First-principles data

Crystal, Symmetry, Case, Method, Result
beta-Si3N4, P63/m, "vacancy of Si, charge -3, spin 1/2, about Cs symmetry, nucleus: N with 2 Si at 1.62 Å, 3.04 Å from the atom with the most spin, mean of 2 alike", HSE06 hybrid DFT, isotropic ¹⁴N hyperfine coupling a 4.57 MHz; axial ¹⁴N hyperfine coupling b (A∥ = a + 2b) 1.17 MHz; quadrupole coupling eQVzz/h of ¹⁴N 0.94 MHz; field-gradient asymmetry η 0.12; net spin on the atom (in its Voronoi cell) 0.021 electrons; net s spin on the atom (in its PAW sphere) 0.002 electrons
alpha-gallium mononitride, -, "B-on-Ga substitution neighboring a N self-interstitial, charge +2, spin 1/2, about Cs symmetry, nucleus: N with 1 B at 1.46 Å and 3 Ga at 1.94 to 2.07 Å, 2.41 Å from the atom with the most spin", HSE06 hybrid DFT, isotropic ¹⁴N hyperfine coupling a 5.95 MHz; axial ¹⁴N hyperfine coupling b (A∥ = a + 2b) 1.35 MHz; quadrupole coupling eQVzz/h of ¹⁴N -1.22 MHz; field-gradient asymmetry η 0.20; net spin on the atom (in its Voronoi cell) 0.022 electrons; net s spin on the atom (in its PAW sphere) 0.002 electrons
wurtzite AlN, P63mc, "vacancy of Al, charge -1, spin 1, about Cs symmetry, nucleus: N with 4 Al at 1.88 to 1.90 Å, 2.91 Å from the atom with the most spin, mean of 2 alike", HSE06 hybrid DFT, isotropic ¹⁴N hyperfine coupling a 1.72 MHz; axial ¹⁴N hyperfine coupling b (A∥ = a + 2b) 1.05 MHz; quadrupole coupling eQVzz/h of ¹⁴N -0.06 MHz; net spin on the atom (in its Voronoi cell) 0.035 electrons; net s spin on the atom (in its PAW sphere) 0.002 electrons; net p spin on the atom (in its PAW sphere) 0.026 electrons